At the PET-MAD-S 1.6 (machine-learned potential) level, NaLaZn3CdP4 (#6) shows a compression modulus of 64 GPa.

According to GGA-PBEsol, GaAl2As3 (#12) has a near-Fermi-level density of states (DOS, window half-width ≈ 0.4 eV) of 0.426 states/eV per atom.

According to PBE+D3(BJ), HfSSe (#12) (remark: doubtful: it relaxed to a cell whose proportions differ from the given one's by over 8%) has an average volume per atom of 22.9 Å³ per atom.

At the PBEsol+D3 level, Zn substituting for Al in GaAlPSb (R3m) (1 in 7) (remark: doubtful: it includes the strain energy of another functional's geometry) shows a substitution energy of 0.14 eV.